DFT results

We ran HSE06 on the Hf_Al–H_i center in wurtzite aluminium nitride (charge -1, spin 1/2, about C1 symmetry, nucleus: Al with 4 N at 1.87 to 1.90 Å, 5.38 Å from the atom with the most spin) (remark: the isotropic part lacks core polarization) and found that its smallest-magnitude principal component of A(²⁷Al) is 30.0 MHz, its intermediate-magnitude principal value of the ²⁷Al hyperfine tensor is 30.1 MHz and its largest-magnitude principal value of the ²⁷Al hyperfine tensor is 33.8 MHz.